| Compound | Space group | Functional | Formation energy per atom [eV/atom] |
|---|---|---|---|
| Ru2SrTe5 | C2/c, monoclinic | r²SCAN | -0.68 |
| Mg4Mo2O9 | C2/c | r2SCAN+U | -2.55 |
| MoFeF6 | R-3, rhombohedral | r2SCAN+U | -2.72 |
| NiPdCl4 | P2/m | r2SCAN+U | -0.81 |
| Ti2ZrN4 | C2/m, monoclinic | r²SCAN | -1.71 |
| VZrSbO7 | Cc, monoclinic | r2SCAN+rVV10 | -2.51 |
| MgCs2Ge4 | Imm2, orthorhombic | HSE | -0.15 |
| Mn3Li2GeO6 | P31m, trigonal | r2SCAN+U | -2.06 |
| InPtSi2 | P21/m, monoclinic | r²SCAN | -0.37 |
| Gd2KCl4 | C2/m, monoclinic | r²SCAN | -2.17 |
| Ti4ScP5 | P63/mmc, hexagonal | r2SCAN+rVV10 | -1.36 |
| HfCo2ZnO6 | C2/m, monoclinic | r2SCAN+U | -2.05 |
| Mg2Ag2SiO5 | P21/m, monoclinic | r²SCAN | -2.11 |
| ZnAg4S3 | P1, triclinic | r2SCAN+rVV10 | -0.26 |
| NaCd4BiAs4 | P2/m | r2SCAN+rVV10 | -0.22 |
| KNaAg2N2O6F2 | Imm2, orthorhombic | r²SCAN | -1.02 |
| NiCrC | C2/m, monoclinic | r²SCAN | 0.17 |
| RuCa2O5 | I4/mmm, tetragonal | r²SCAN | -1.98 |
| Mn2Ti4Mg | I4/mmm, tetragonal | r²SCAN | 0.00 |
| NiZr2N | Cmcm, orthorhombic | r²SCAN | -1.11 |
| Cr4Ge3 | C2/m, monoclinic | r²SCAN | 0.35 |
| Ni2GaAlS5 | Cm | r2SCAN+rVV10 | -0.80 |
| Rh3SbTe5 | P212121 | r2SCAN+rVV10 | -0.49 |
| MnDySi | P4/nmm, tetragonal | r²SCAN | -0.68 |
| LaF (lanthanum monofluoride) | C2, monoclinic | r²SCAN | -2.97 |
| ZrTi3Mn6Si2 | P3m1 | r²SCAN | -0.38 |
| Ga2ZnSiS6 | Fdd2, orthorhombic | r2SCAN+rVV10 | -0.83 |
| MgCaBa2Si2 | Pmc21, orthorhombic | r²SCAN | -0.47 |
| Mg4B3H4O6F | P2, monoclinic | r2SCAN+rVV10 | -2.11 |
| ZnPdV2 | P4/mmm, tetragonal | GGA-PBEsol | -0.13 |
| Sn3Al2N4 | P3m1, trigonal | r2SCAN+rVV10 | -0.70 |
| Fe11MnB6 | Fmm2, orthorhombic | r²SCAN | -0.24 |